DFT results

| crystal | symmetry | case | theory | remark | result |
|---|---|---|---|---|---|
| the reaction AlH2* → AlH* + H* on Al-terminated θ-CuAl2(001) | - | - | r2SCAN+rVV10//rev-vdW-DF2 | this method puts whole depositions too far uphill | ΔE_rxn (species adsorbed separately) 0.28 eV |
| rutile TiO2 | - | (101) film at 0% biaxial strain, space group P42/mnm, the ideal rutile cell's axes, single domain at 0 K and fixed strain | LDA | the same calculation in r2SCAN+rVV10 missed its lab check; functionals disagree over twofold along one direction; undoped rutile TiO2 comes out much too soft | mean static relative permittivity 242; through-thickness static relative permittivity 294; static k-value in the a direction 195; static dielectric constant along b 196; static permittivity parallel to the c axis 336 |
| reaction RhCp(CO)2* → Rh(CO)2* + (Cp)* on Rh(111) precovered with 1.9 (Cp) per nm² | - | 1.57 nm² cell | optB88-vdW//rev-vdW-DF2 | the same calculation in rev-vdW-DF2 missed its lab check on clean surfaces' barriers; DFT didn't follow the whole path; the clean surface's value is doubtful; it binds differently on the clean surface | transition-state destabilisation relative to the clean surface, both energies referenced to the gas (positive = less stable) 0.56 eV |
| 4H-SiC | P63mc | Sc on Si's site next to interstitial H, 4H polytype, charge 0, Cs symmetry | RPBE at r2SCAN's lattice | - | H–C bond length at the defect 1.093 Å |
| surface reaction Al(CH3)2Cl* + TiCl4* → Al(CH3)2Cl2* + TiCl3* on the Al-terminated γ-TiAl(110) surface | - | - | optB88-vdW//rev-vdW-DF2 | this method puts whole depositions too far uphill | ΔE_rxn (species adsorbed separately) 0.37 eV |
| β-Si3N4 | P63/m | Ag on Si's site, net spin 4 μB at charge +1 and 3 μB at charge 0 | HISS | the spin is unsure; this method missed its lab check | trap level Et − Ev (1+/0) 0.68 eV; trap depth Ec − Et (1+/0) 5.94 eV |
| low-cristobalite SiO2(101) (single-silanol coverage: 4.9 nm⁻²) | - | band of the C-H stretch of CH bonded to two C and Hf (5 modes per cell) at the reacting site after the step O-Hf(C5H5)(NMe2)2* → O-HfH(C5H5)(NMe2)* + MeN=CH2 (earlier: HfCp(NMe2)3 binds at O-H and loses NMe2 as HNMe2), 1.6 nm² cell | PBEsol | such values missed their lab check in r2SCAN+rVV10; the product may have lower forms | intensity-weighted average harmonic wavenumber 3159 cm-1 |
| InGaZnO4 (R3m) with F on 6.25% of the O sites (3.1×10²¹ cm⁻³) | - | crystal with Ga and Zn in separate layers, periodic array of neutral dopants, site beside 1 Ga and 3 Zn, at the undoped r2SCAN lattice, site symmetry 3m, no spin-orbit coupling | HSE06 on r2SCAN geometries | not checked against measurements; another form is close in energy, and other methods may prefer it | no. of mobile electrons per dopant atom 1 |